Calculated properties

With rev-vdW-DF2, we obtain for the reaction SiH3N(CH3)2* → SiH2N(CH3)2* + H* on Ru/Si-terminated CsCl-type RuSi(110) precovered with 2.1 tmm per nm² (0.97 nm² cell, tmm: trimethylenemethane) (remark: this method missed its lab check on clean surfaces' barriers) a TS energy vs. gas-phase reactant of -1.51 eV and a ΔE_TS relative to the clean surface (gas-phase reference for both) of 0.47 eV.

Calculations on the reaction N-H* + WF6 → N-WF5* + HF (first ligand exchange) on β-Si3N4(10-10) with NH2 at 4.5 × 10¹⁴ cm⁻² and NH at 4.5 × 10¹⁴ cm⁻² (1.32 nm² supercell) with RPBE//r2SCAN+rVV10 (remark: r2SCAN+rVV10 missed its lab check on barriers; other bonds change too) yield a barrier height ΔE‡ referenced to the adsorbed reactant state of 0.72 eV, an energy of the transition state with respect to the infinitely separated reactants of 0.87 eV, a reverse barrier height measured from the adsorbed product state of 1.19 eV and an effective activation barrier E_eff (maximum height of any state above any preceding state, desorption included) of 0.87 eV.

Calculations on randomly placed Cl atoms on Co sites in cubic cobalt silicide CoSi2 (Fm-3m) (concentration 36% on the cobalt sublattice, 12.1 per 100 sites overall) with LDA on PBEsol geometries (remark: the lattice partly rebuilt itself on relaxing; a cell changed shape, which a film might not allow; not fully relaxed) yield a N(E_F) of 0.27 states/(eV atom).

Calculations on the recoil ejection of Ti from the surface of O-substituted TiN(100) (11.2 O per nm² on N sites), initially bare (single recoil event of 5.955 eV, Ti knocked outward at 0° to the surface normal, starting 0.88 Å below the highest atom, 5 Ti-O bonds to the substrate, 0.71 nm² supercell at 0 K) with r2SCAN molecular dynamics yield a local moment μ_Ti (within atomic spheres, t = 117.3 fs) of 2.45 Bohr magnetons, a local moment μ_Ti (within atomic spheres, t = 153.79 fs) of 2.50 Bohr magnetons and a local moment μ_Ti (within atomic spheres, t = 198.7 fs) of 2.51 Bohr magnetons.

With DFT (r2SCAN), we obtain for an In atom (bonded to 6 O; 3.03 Å from the defect) at interstitial H (charge -1; as a hydroxyl; nearest metals In at 2.6 Å, In at 2.6 Å, Ga at 2.8 Å, Ga at 2.9 Å and In at 2.9 Å) in amorphous indium gallium oxide with an atomic In:Ga ratio of 2:1 (remark: such values missed their lab check, which had only other elements; a learned potential made the glass; it may ionize in a larger cell; metals trap two of the electrons, and in HSE06 such forms are almost never as stable as charge +1; includes a lasting rearrangement of the glass) a ¹¹⁵In NQCC (C_Q) of 267 MHz and an asymmetry parameter η of the electric field gradient tensor of 0.58.

With DFT-PBEsol, we obtain for the band of the bend of OH bonded to Hf and Si (one mode per cell) at the reacting site after the step In-O-H* + HfCl4 → In-O-HfCl3* + HCl (earlier: InMe3 binds at O-H and loses Me as CH4, then H2O replaces the grafted group's Me with OH, releasing CH4 (twice)) on α-cristobalite SiO2(101) with a single-silanol density of 4.9 nm⁻² (cell area 1.6 nm²) (remark: such values missed their lab check in r2SCAN+rVV10; another conformer than in r2SCAN+rVV10; the product may have lower forms) a harmonic vibrational frequency of 1245 cm^-1.

Calculations on the reaction PH3(g) + Cl* → PH2* + HCl(g) (exchange with a surface group; the molecule's H atom bonds to the surface group's Cl atom, and the rest of the molecule stays on the surface) at a surface Al atom on otherwise clean AlSb(110) (a neighbouring Sb bears H, 1.61 nm² cell) with RPBE//r2SCAN+rVV10 (remark: not checked against measurements; no saddle was found) yield a forward reaction barrier from the adsorbed state of 1.65 eV.

Calculations on one triplet O2 molecule in borophosphosilicate glass with three B and two P to 14 Si (modelled as Si28B6P4O75) (at one cell's bottleneck, in a ring of 5 Si, 3 B, 2 P and 10 O atoms, centred 2.05 Å from the nearest atom of the undisturbed glass, closest contact O to B 2.48 Å) with r2SCAN+rVV10 (remark: the glass is a bond-switching model; the search can miss sites where the gas takes an electron or reacts) yield a jump distance of 4.2 Å, a largest net atomic displacement in the glass network on barrier crossing of 0.6 Å, an activation energy for that single hop out of the shallower well (coarser computational settings) of 0.34 eV and a single-hop migration barrier from the deeper site (coarser settings) of 0.69 eV.

With RPBE on PBEsol geometries, we obtain for V on Ir's site at the 1/2⟨110⟩ 60° dislocation in cubic Ir (Fm-3m) (slip vector 1/2⟨110⟩ on (111), line sense along ⟨110⟩, one defect per 8.1 Å of dislocation length) (remark: the same calculation in r2SCAN missed its lab check in other metals) a defect–dislocation binding energy, positive for attraction of 0.21 eV.

Calculations on an O vacancy near the interface of SiO2 on Si0.75Ge0.25(110) strained to Si (site in the amorphous SiO2 film, 3.5 Å off interface 1, CN = 2 (Si)) with TASK (remark: one site in one model; shallow levels aren't counted) yield a stable charge from the valence band maximum to the conduction band minimum of Si0.75Ge0.25 of 0.00 e.

Calculations on a (110)-oriented rock-salt MgO/ZnO superlattice (3 and 1 cation planes in turn, stress-free, space group Pmmm, pseudocubic axes a ≤ b, single domain at 0 K and fixed strain) with DFT-PBEsol (remark: not checked against measurements; r2SCAN+rVV10 misses the rise in permittivity seen in real (Be,Mg)O films) yield a relative permittivity perpendicular to the layers, evaluated between ±1 MV/cm of 12.3, a ΔP_⊥ at an out-of-plane field of 1 MV/cm of 1.00 μC/cm2 and a stored energy density at an out-of-plane field of 1 MV/cm of 0.50 J/cm³.

With HSE06 on r2SCAN geometries, we obtain for an O atom (bonded to 2 In, 1 Ga and 1 Zn at 1.94 to 2.13 Å) in amorphous In-Ga-Zn oxide (In:Ga:Zn = 3:2:1) (defect-free, quenched sample 7) (remark: such values missed their lab check; a learned potential made the glass) a NQCC C_Q for ¹⁷O of 2.91 MHz.

With ωB97X-D3(BJ), we obtain for gaseous YH(NEtMe)2⁻ (doublet, anion of: bis(ethylmethylamido)hydridoyttrium) an Y–H interatomic distance (central atom to ligand) of 2.071 Å, a shortest distance from the central yttrium atom to a ligand nitrogen atom of 2.180 Å, a longest Y–N distance from the central atom to a ligand of 2.193 Å, a min ∠H-Y-N of 107 deg, a largest angle subtended at Y by H and N of 111 deg and a N–Y–N interatomic angle of 107 deg.

Calculations on beryllium-doped cubic BN (space group F-43m), 1.56% B-site substitution, 1.3×10²¹ cm⁻³ (periodically doped with neutral impurities, r2SCAN cell parameters from before doping, excluding SOC) with HSE06 on r2SCAN geometries (remark: this method missed its lab check) yield a calculated energy gap change of the dopant-free host with an equal number of holes in a homogeneous neutralizing background of -0.023 eV, an optical effective mass m*_opt of the dopant-free host with as many holes and a uniform neutralizing background of 0.670 m0 and a bare plasma energy of the undoped host with the same number of holes in jellium of 1.65 eV.

With PBEsol on HSE06 geometries, we obtain for magnesium substituting for silicon complexed with vanadium substituting for silicon in 4H-SiC (4H polytype, charge 0, spin 1/2, on the hexagonal site of Si and the quasi-cubic site of Si, about C1 symmetry, nucleus: C with 3 Si at 1.85 to 1.86 Å and 1 Mg at 2.16 Å, with the most spin) an A_iso(¹³C) of 22.8 MHz, a ¹³C anisotropic hyperfine parameter b (A∥ = a + 2b) of 31.2 MHz and an integrated spin magnetization in the atom's Voronoi volume of 0.330 electrons.

With r2SCAN ΔSCF, we obtain for an O atom (neighbours Ga at 1.80 Å (which has 4 O), Ga at 1.89 Å (5 O), Zn at 1.99 Å (5 O); 2.7 Å from the defect) at interstitial H (charge -1; as H on metal; nearest metals Ga at 1.6 Å, Ga at 2.5 Å, Zn at 2.7 Å, Ga at 2.8 Å and Zn at 3.0 Å) in amorphous Ga-Zn oxide (Ga:Zn = 1:1) (remark: not checked against measurements; a learned potential made the glass; usually not the lowest form at this charge; includes a lasting rearrangement of the glass; without the cell's charged background, about 0.2 eV higher per unit of positive charge) an O 1s BE shift vs. mean O BE of the defect-free film of -0.71 eV.